Simulation summary

solid Al(C9H16NO2)3 (C9H16NO2 has SMILES CCOCCN=C(C)C=C(C)[O-]), molecular crystal, SG P21/c, 4 f.u./primitive cell, hypothetical packing modeled on the Ga analog; rev-vdW-DF2; mean Al-O bond length 1.886 Å; mean Al-N bond length 2.052 Å; shortest intermolecular H-H contact 2.11 Å; shortest intermolecular C-H contact 2.75 Å; shortest intermolecular O-H contact 2.48 Å
bare Ru(0001), band of the C-C stretch of CH bonded to two C and Ru (mixed with the bend of CH bonded to two C and Ru; the 4th highest in wavenumber of 4 such; one mode per cell) at the reacting site after the step C5H5* → C5H4* + H* (earlier: Cp is adsorbed alone), 1.0 nm² cell; DFT-PBEsol (remark: not checked against measurements; the product may have lower forms); infrared intensity (per cell, field normal to the surface) 0.0 km/mol
second transition state in the aqueous cleavage of the Hf-O bond of Hf(OH)3-OTi(OH)3 (a cluster model of doped or mixed HfO2) by HF2⁻, 3 further explicit waters, etchant at 1 mol/L, a path on which the metal first binds the new group; at this point: Hf-F forms; ωB97M-V/SMD//B3LYP-D4; Hf-O Wiberg bond order (bond to the leaving group) 0.61; Hf-F Wiberg bond order (forming bond) 0.13
beta-Si₃N₄, vacancy–H defect pair (V_{Si}–Hᵢ), total magnetic moment 0 μB for q = -1 and 1 μB for q = -2, metastable configuration at q = -2; DD-r²SCAN (remark: one charge is never the lowest (negative U)); transition level above valence band (-1/-2) 2.85 eV; transition level below conduction band (-1/-2) 4.10 eV
amorphous phase of In-Ga-Zn-O with 2:1:3 cation stoichiometry, O atom (bonded to 3 In and 2 Zn; 2.92 Å from the defect) at interstitial H (charge +1; as a hydroxyl; nearest metals In at 2.5 Å, Zn at 2.6 Å, In at 2.6 Å, Zn at 2.7 Å and Zn at 2.8 Å); HSE06 on r²SCAN geometries (remark: such values missed their lab check; a learned potential made the glass); quadrupole coupling C_Q of ¹⁷O -2.25 MHz
Mo substituting for Al at the Σ5 (310)[001] symmetric tilt grain boundary in L12 Al3Sc, substituting on the most open Al site, one solute atom per 1.06 nm²; DFT-r2SCAN (remark: not checked against measurements); segregation energy from a substitutional site in bulk Al3Sc (negative if bound) 0.23 eV
elementary step SiH₃Cl* → SiH₂Cl* + H* on the Si termination of tetragonal MoSi₂(112) at 6.5 nm⁻² Br precoverage, slab cell with a surface area of 1.24 nm²; harmonic transition-state theory on r²SCAN+rVV10//rev-vdW-DF2 (remark: the same calculation in rev-vdW-DF2 missed its lab check on clean surfaces' barriers; the layer has a lower arrangement that the search missed; the barrier may be too high, as the path starts above the reactants' lowest state; the surface itself rearranges; the layer rearranges into a higher form than its reference, and a lower one may exist); log10 of the reaction probability per collision from the gas (300 °C, if the layer doesn't block it) -8.9
protolytic elimination of CH₄ from In(CH₃)Cl₂ + HCl to form InCl₃ in the gas phase; transition-state theory with Eckart tunneling on PBE0-D3(BJ)//ωB97X-D3(BJ) (remark: the same calculation in ωB97M-V missed its lab check on rates); log10 of the rate constant in cm³ molecule⁻¹ s⁻¹ (100 °C, high-pressure limit) -19.7; log10 of the rate constant in cm³ molecule⁻¹ s⁻¹ (200 °C, high-pressure limit) -18.4; log10 of the rate constant in cm³ molecule⁻¹ s⁻¹ (300 °C, high-pressure limit) -17.5; log10 of the rate constant in cm³ molecule⁻¹ s⁻¹ (400 °C, high-pressure limit) -16.9
gaseous LiCp, name: (cyclopentadienyl)lithium; binary-encounter-Bethe (BEB) theory on G0W0 levels//ωB97X-D3(BJ) (remark: not checked against measurements); electron-impact ionization rate coefficient (Maxwellian electrons, kT = 2 eV) 1e-15 m³/s; electron-impact ionization rate coefficient (Maxwellian electrons, kT = 3 eV) 5.7e-15 m³/s; electron-impact ionization rate coefficient (Maxwellian electrons, kT = 5 eV) 2.8e-14 m³/s; electron-impact ionization rate coefficient (Maxwellian electrons, kT = 10 eV) 1.2e-13 m³/s
formation of RuH₂(PF₃)₄ from Ru(PF₃)₄ and H₂ by gas-phase oxidative addition; PBE0-D3(BJ)//ωB97X-D3(BJ) (remark: the same calculation in ωB97M-V missed its lab check on transition metals' reaction enthalpies); reaction enthalpy at 298 K -164.7 kJ/mol
Ir(111)-(2×2)-O (0.25 ML O in fcc hollows) with 23.6 F per nm² adsorbed, reaction 1/2 F2(g) → F(surface), 1.02 nm² slab cell; RPBE//r²SCAN+rVV10 (remark: r2SCAN+rVV10 missed its lab check; a rebuilt layer, which a real surface needn't reach); mean reaction energy (from zero up to this coverage) -1.66 eV; mean reaction energy (from 15.7 per nm² up to this coverage) -1.49 eV
α-cristobalite SiO2(101) with 4.9 single silanols per nm², band of the O-H stretch of OH bonded to Hf and In (mixed with the O-H stretch of OH bonded to Hf; one mode per cell) at the reacting site after the step Hf-O-H* + InMe3 → Hf-O-InMe2* + CH4 (earlier: HfCl4 binds at O-H and loses Cl as HCl, then H2O replaces the grafted group's Cl with OH, releasing HCl (three times)), 1.6 nm² cell; rev-vdW-DF2 (remark: such values missed their lab check in r2SCAN+rVV10; the product may have lower forms); harmonic wavenumber 3727 cm-1
a single Rh adatom on monolayer h-BN; DFT-PBEsol (remark: the same calculation in r2SCAN+rVV10 missed its lab check on barriers); hopping diffusion barrier in the easiest direction 0.078 eV
bare monoclinic HfO2(001), surface Hf atom (bonded to 6 O, and to F of the adsorbate; 1.2 Å below the adsorbate-free surface's top heavy atom) beside reacted MoF6 (split into F4Mo (on Hf and O) and 2 × F (on Hf)), coverage 0.95 per nm²; PBEsol ΔSCF on r²SCAN+rVV10 geometries (remark: its lab check passed, but had no case like this; the surface is metastable, as it has a lower form; other products may be lower; less sure for a transition metal in a compound); core-level Hf 4f7/2 binding-energy shift (relative to the substrate's own line) 0.40 eV
fluorinated (111) surface of cubic bixbyite Y₂O₃, 3.1 F atoms/nm², reaction Y* + 3 F* + 2 CO(g) → Y vacancy + YF3(CO)2(g) at a top Y atom (originally bonded to 3 O and 3 F), 1.94 nm² slab cell; rev-vdW-DF2//r²SCAN+rVV10 (remark: not checked against measurements); overall reaction energy per atom removed 6.91 eV
14.9 Br/nm² adsorbed on the initially bare 4H-SiC (112̄0) surface, 1.07 nm² slab cell; r²SCAN+rVV10 (remark: a rebuilt layer, which a real surface needn't reach); number of broken back bonds in the cell 15
InSb (space group F-43m) doped with 4.5×10²⁰ cm⁻³ Te occupying 3.12% of the Sb sublattice, ordered neutral dopants, r2SCAN+rVV10 lattice parameters of the pristine host, spin-orbit coupling neglected; DFT-r2SCAN (remark: the same calculation in HSE06 missed its lab check); rise of the absorption edge (undoped host with as many electrons in rigid bands) 1.016 eV; optical effective mass (undoped host with as many electrons in rigid bands) 0.181 m_e; unscreened plasma energy (undoped host with as many electrons in rigid bands) 1.86 eV
unmodified RuO₂ (110) surface, ordered monolayer of the thiol C4H10S (R-SH → RS* + H*, R = butyl, H* on a surface anion), grafting density 2.55 molecules/nm², 1 per simulation cell; r²SCAN+rVV10 on rev-vdW-DF2 geometries (remark: this kind of calculation missed its lab check; r2SCAN+rVV10's magnetism here may be an artefact; such changes were mostly too negative; without spin, though the layer may be magnetic); change in work function on coating -0.85 eV
TiSi₂ (Cmcm, #63), Ag diffusion via vacancies, on the Ti site, paired with a V_Ti, axes a < c < b; RPBE on r²SCAN geometries (remark: not checked against measurements); solute-vacancy binding energy (positive if they attract) 0.27 eV
2H-AlN, Na-for-Al substitution (NaAl), charge 0, spin 1, about Cs symmetry, nucleus: N with 3 Al at 1.81 to 1.82 Å and 1 Na at 2.15 Å, 3.6 Å from the atom with the most spin; r²SCAN on HSE06 geometries (remark: in a test radical the isotropic part was over 25% off the all-electron value); isotropic ¹⁴N hyperfine coupling a 2.46 MHz; axial ¹⁴N hyperfine coupling b (A∥ = a + 2b) 2.37 MHz
an O vacancy in a stack of monoclinic HfO2(001) between TiN(111) electrodes, 7.3 Å from the electrode's outer plane at interface 2, in the monoclinic HfO2, at a site bonded to 3 Hf, 6.3×10¹³ per cm²; LAK (remark: one site in one model; not checked against measurements); formation energy at the electrode's Fermi level (against O2 molecules) 6.68 eV; scavenging energy to move this site's O into the electrode (negative if favourable) (on an inner site of the electrode's N, which is pushed towards the interface or into it) 6.80 eV; scavenging energy to move this site's O into the electrode (negative if favourable) (in a vacancy of N that the electrode already has) 1.98 eV; energy to move this site's O to the nearer interface (negative if favourable) 1.12 eV
HfB2 (P6/mmm), O trapped at a vacancy of B, O next to 1 B, including the vacancy's formation, O taken from O2 gas, removed B referred to the pure element; DFT-r2SCAN (remark: not checked against measurements); solution energy (without zero-point energy) 1.82 eV; solution energy (with zero-point energy) 1.87 eV
O interstitial in an amorphous In-Zn mixed oxide (In:Zn = 2:1 by moles of metal), averaged over sites; HSE06 + transition-state theory with r²SCAN prefactors (remark: a learned potential made the glass; not checked against measurements; it may sooner change its charge at most sites; a lower hop is often missed); log10 of the lowest-barrier hop's rate per second (charge -2, the spare oxide ion moves on, at 100 °C) 0.1; log10 of the lowest-barrier hop's rate per second (charge -2, the spare oxide ion moves on, at 250 °C) 3.8; log10 of the lowest-barrier hop's rate per second (charge -2, the spare oxide ion moves on, at 400 °C) 5.8
amorphous phase of In-Ga-Zn-O with 10:1:1 cation stoichiometry, O atom (neighbours Zn at 2.12 Å (which has 4 O), In at 2.15 Å (5 O), In at 2.15 Å (6 O), In at 2.18 Å (5 O)), melt-quench model no. 7, without defects; r²SCAN ΔSCF (remark: not checked against measurements; a learned potential made the glass); core-level O 1s binding-energy shift (relative to its element's mean in the defect-free film) 0.31 eV
Li on the Al site at the 180° domain boundary on the (101̄0) plane in wurtzite AlN, IDB* boundary (zigzag), defect carrying charge -2, sheet density of one defect per 185 Å², wall translated with a flat profile; PBEsol on r²SCAN+rVV10 geometries (remark: not checked against measurements); barrier for the same area of wall without the defect 5.594 eV
AlSb (F-43m), in shear on (111) along [11-2], other stresses relaxed; DFT-r2SCAN; volume change (at 1.4% shear strain) 0.0 %; volume change (at 3.5% shear strain) 0.0 %; volume change (at 7% shear strain) -0.1 %; volume change (at 10.5% shear strain) -0.3 %; volume change (at 14% shear strain) -0.6 %; volume change (at 17.5% shear strain) -0.9 %
Pt₂Al₃ (P3̄m1, #164), freestanding 1.04-nm-thick (0001)-oriented thin film, atomic layers: 10, termination: Al on Pt (both faces), unrelaxed first interlayer spacing: 0.97 Å, temperature: 300 K, current direction: [11̄00]; DFT-r2SCAN (remark: not checked against measurements); ballistic conductance per width 6.11 G₀/nm; ballistic conductance per cross-sectional area 0.456 ×10¹⁵ S/m²; ratio to the bulk's ballistic conductance per area 0.945; ratio to the bulk's conductivity (at the same constant relaxation time) 0.934
tetragonal (P42/nmc) phase of HfO₂ doped with In on 6.25% of cation sites, with 1.56% of the O sites vacant for charge compensation, epitaxially strained to the (001) plane of the polar phase at 0% biaxial strain, in its own lowest-energy orientation, single Hf₃₀In₂O₆₃ SQS; DFT-PBEsol (remark: the same calculation in r2SCAN+rVV10 missed its lab check; the tetragonal cell is distorted, and is tetragonal only on average); energy relative to the polar Pca21 film 47.7 meV per formula unit
diamond (C), Sr at a substitutional site (SrC), charge state +1, 3 unpaired electrons, free-carrier scattering neglected, defect concentration 1 × 10²⁰ cm⁻³; HSE06 (partly with r²SCAN force constants) + T-matrix and Boltzmann transport (remark: the same calculation in r2SCAN missed its lab check on dopants that give free carriers; leaves out scattering by the defect's spin or reorientation; from a small supercell, whose images affect the defect strongly); mean phonon-defect scattering rate from the force-constant change alone (4 THz) 2.2 ns⁻¹; mean phonon-defect scattering rate from the force-constant change alone (6 THz) 18 ns⁻¹; mean phonon-defect scattering rate from the force-constant change alone (8 THz) 250 ns⁻¹; mean phonon-defect scattering rate from the force-constant change alone (12 THz) 250 ns⁻¹; mean phonon-defect scattering rate from the force-constant change alone (16 THz) 160 ns⁻¹; mean phonon-defect scattering rate from the force-constant change alone (24 THz) 140 ns⁻¹
layered hexagonal Al₀.₇₅Sc₀.₂₅N alloyed with Ca and Si (4.17% and 4.17% of the cation sublattice, respectively), flat layers imposed, cell and ions relaxed to zero stress, single Al₃₂Sc₁₂Si₂Ca₂N₄₈ SQS cell; r²SCAN+rVV10; effective coordination number of Al 4.5; mean bond length of Al 1.968 Å; effective coordination number of Si 4.5; mean bond length of Si 1.860 Å; effective coordination number of Sc 4.8; mean bond length of Sc 2.110 Å
rutile TiO₂ (P4₂/mnm, #136), vacancy–H defect pair (V_{Ti}–Hᵢ), charge -3, Cs symmetry, local vibrational mode: the highest of 2, mainly a stretch of O-H; DFT-r2SCAN (remark: the perfect host has unstable modes in r2SCAN); anharmonic fundamental wavenumber (along this mode alone) 3422 cm-1; anharmonic first-overtone wavenumber 6650 cm-1; anharmonic fundamental wavenumber (with D in place of H) 2527 cm-1; anharmonic H/D wavenumber ratio 1.354; anharmonic change of the wavenumber (from the harmonic one) -5.1 %
glassy GaF₃, reaction Ga* + 3 F* + 2 Zn(C2H5)2(g) → Ga vacancy + GaF(C2H5)2(g) + 2 ZnF(C2H5)(g) at a top Ga atom (originally bonded to 5 F), 1.39 nm² slab cell; RPBE//r²SCAN+rVV10 (remark: r2SCAN+rVV10 missed its lab check on which materials etch; one site of one small amorphous model); overall reaction energy per atom removed 0.82 eV